Formula & Space group & System & Functional & Remark & Result \\
\hline
CuMnCl4 & P2/m & - & r²SCAN+U+rVV10 & - & local magnetic moment on Cu -0.56 μB; local magnetic moment on Mn 4.40 μB \\
chromatite (CaCrO4) & - & point defect C(O) & r²SCAN with HSE06 band edges & further charges may be stable & (2+/+) CTL above the VBM 1.78 eV; (2+/+) CTL below the CBM 1.91 eV \\
ZnCN2 & I-42d & Al on Zn's site, in equilibrium with the phases into which the crystal would decompose & r²SCAN with HSE06 band edges & further charges may be stable & defect formation energy at the valence band maximum (q = +1) -1.28 eV; defect formation energy at the valence band maximum (q = 0) 2.26 eV; defect formation energy at the valence band maximum (q = -1) 6.03 eV; defect formation energy at the valence band maximum (q = -2) 10.96 eV; defect formation energy at the valence band maximum (q = -3) 15.73 eV \\
Cu2Ge0.733Sn0.267Te3 & Imm2 & chemically disordered alloy & r²SCAN+rVV10 & - & formation energy -0.1 eV/atom \\